DFT results

[DFT-PBE] Mn3Fe3SiP2 (space group P-62m): max. atomic moment = 2.85 Bohr magnetons, saturation magnetisation μ_0M_s = 1.42 T, magnitude of the spin polarization at the Fermi level = 12 %, ferromagnetic stabilization energy relative to the lowest competing magnetic order = 4 meV per magnetic atom
[DFT-r2SCAN] SbTeI (space group P3m1, #156): high-frequency relative permittivity = 12.88
[r2SCAN+U+rVV10] TlFeCl4 (space group I41/a, #88): max. atomic moment = 3.91 Bohr magnetons, saturation magnetisation μ_0M_s = 0.00 T, ferromagnetic stabilization energy relative to the lowest competing magnetic order = -5 meV per magnetic atom
[r2SCAN+rVV10] B3O4F (space group Cmc21, #36): net magnetic moment μ = 0.00 μB per atom